DFT results

We ran r2SCAN+rVV10 on a surface Ru atom (bonded to 9 Ru, and to Cl and Mo of the adsorbate; 0.1 Å above the adsorbate-free surface's top heavy atom) beside the adsorbed product of the step MoO2Cl2 → MoOCl2* + O* on pristine ruthenium (0001) substrate (θ = 0.99 nm⁻²) (remark: the product may have lower forms) and found that its lower end of the Ru–Ru bond-length range is 2.63 Å, its largest bonded Ru–Ru distance is 2.85 Å, its d(Ru–Cl_ads) is 2.42 Å and its d(Ru–Mo_ads) is 2.69 Å.